Computed values

Task: estimate the GGA-PBEsol result for monoclinic I5 In2 K3 (C2/m).
Answer: reciprocal of the direction-averaged inverse hole effective mass 0.974 m_e, isotropic shear modulus μ (Hill approximation) 6.14 GPa, VRH-averaged elastic modulus E 16.12 GPa, ν (Hill average) 0.314 and polycrystalline P-wave velocity 2.407 km s⁻¹

Q: What does MS-PBEl give for trigonal C6 Si5 Ti1 (P3m1)?
A: The reciprocal of the direction-averaged inverse hole effective mass is 0.752 m_e.

Q: What does HSE give for rhombohedral Cs1 I6 Rb2 Y1 (R3) (remark: doubtful)?
A: The reciprocal of the direction-averaged inverse hole effective mass is 5.936 m_e.

Q: What does r²SCAN give for tetragonal ordered Cs₀.₅Rb₀.₅CaP (P4mm)?
A: The reciprocal of the direction-averaged inverse hole effective mass is 0.950 m_e.

Q: What does r²SCAN give for K2NaH3F6 (C2/m) (remark: doubtful)?
A: The reciprocal of the direction-averaged inverse hole effective mass is 7.158 m_e.

Task: estimate the r²SCAN result for monoclinic Be1 Mg3 S3 Te1 (Cm) (remark: doubtful).
Answer: reciprocal of the direction-averaged inverse hole effective mass 0.565 m_e

Q: What does HLE17 give for triclinic ordered CaHf₀.₅Zr₀.₅GeO₅ (P1̄)?
A: The reciprocal of the direction-averaged inverse hole effective mass is 3.748 m_e.

Q: What does GGA-PBEsol give for monoclinic C1 K2 N4 Na2 Si1 (Cm) (remark: doubtful)?
A: The reciprocal of the direction-averaged inverse hole effective mass is 3.382 m_e.

Q: What does GGA-PBEsol give for orthorhombic Ca2 O4 Pd1 (Cmmm) (remark: doubtful)?
A: The reciprocal of the direction-averaged inverse hole effective mass is 1.834 m_e.

Task: estimate the LMBJ result for tetragonal ordered LiMg₀.₅Zn₀.₅As (P4̄m2).
Answer: reciprocal of the direction-averaged inverse hole effective mass 0.400 m_e

Q: What does MGGAC give for NaAuS2 (Pmmm)?
A: The reciprocal of the direction-averaged inverse hole effective mass is 0.861 m_e.

Q: What does BEEF-vdW give for monoclinic ordered SnPtS₃Te₀.₅Se₀.₅ (Cm) (remark: doubtful)?
A: The reciprocal of the direction-averaged inverse hole effective mass is 1.182 m_e.

Q: What does GGA-PBEsol give for SnPbGe4S2Te4 (Cm) (remark: doubtful)?
A: The reciprocal of the direction-averaged inverse hole effective mass is 0.104 m_e.

Q: What does TASK give for orthorhombic ordered Mg₀.₇₅Hg₀.₂₅O (Pmmm)?
A: The reciprocal of the direction-averaged inverse hole effective mass is 1.031 m_e.

Task: estimate the r²SCAN result for hexagonal Cd1 Cs1 P1 (P6₃/mmc).
Answer: reciprocal of the direction-averaged inverse hole effective mass 0.136 m_e

Task: estimate the GGA-PBEsol result for orthorhombic ordered Mg₀.₂₅Cd₀.₇₅S₀.₂₅Te₀.₇₅ (Amm2).
Answer: reciprocal of the direction-averaged inverse hole effective mass 0.210 m_e, isotropic shear modulus μ (Hill approximation) 13.88 GPa, VRH-averaged elastic modulus E 37.63 GPa, ν (Hill average) 0.355 and polycrystalline P-wave velocity 3.467 km s⁻¹

Q: What does GGA-PBEsol give for trigonal K1 La1 Li2 P2 (P3̄m1)?
A: The reciprocal of the direction-averaged inverse hole effective mass is 0.434 m_e, the isotropic shear modulus μ (Hill approximation) is 28.36 GPa, the VRH-averaged elastic modulus E is 67.00 GPa, the C11 is 97.82 GPa and the C12 is 11.38 GPa.

Q: What does r2SCAN+D3(BJ) give for monoclinic ordered CaZnSe₀.₅S₁.₅ (C2)?
A: The reciprocal of the direction-averaged inverse hole effective mass is 0.745 m_e.

Task: estimate the r²SCAN result for CuGaSiSe4 (I-4).
Answer: reciprocal of the direction-averaged inverse hole effective mass 0.463 m_e

Q: What does PBEsol+D3(BJ) give for BAl3P3Sb (Amm2)?
A: The reciprocal of the direction-averaged inverse hole effective mass is 0.287 m_e.

Task: estimate the r²SCAN result for LiAlTe2 (P-3m1).
Answer: reciprocal of the direction-averaged inverse hole effective mass 0.357 m_e

Task: estimate the GGA-PBEsol result for triclinic Ba4 Bi1 O10 Sb3 (P1).
Answer: reciprocal of the direction-averaged inverse hole effective mass 1.726 m_e, isotropic shear modulus μ (Hill approximation) 23.51 GPa, VRH-averaged elastic modulus E 60.44 GPa, maximum zone-centre phonon frequency ω_max of the modelled cell 628.8 cm^-1, formation energy referenced to the P21/c phases of Ba₂Bi₂O₅ and Ba₂Sb₂O₅ -6.189 meV per atom and ν (Hill average) 0.285

Task: estimate the r2SCAN+SOC result for orthorhombic Au2 Cs3 I1 (Immm) (remark: doubtful).
Answer: reciprocal of the direction-averaged inverse hole effective mass 1.273 m_e

Q: What does LDA give for monoclinic Cl6 Hg1 Pd1 Tl2 (C2/m)?
A: The reciprocal of the direction-averaged inverse hole effective mass is 1.187 m_e, the isotropic shear modulus μ (Hill approximation) is 9.41 GPa, the VRH-averaged elastic modulus E is 26.13 GPa, the ν (Hill average) is 0.388 and the polycrystalline P-wave velocity is 2.854 km s⁻¹.